DD-RSH-CAM run on rhombohedral Bi2Se3, beryllium-for-bismuth substitution (BeBi) finished: d_NN(Be–Se) at q = +1 = 2.23 Å, Be dopant offset from the lattice site at q = +1 = 0.91 Å, d_NN(Be–Se) at q = -1 = 2.19 Å, Be dopant offset from the lattice site at q = -1 = 1.03 Å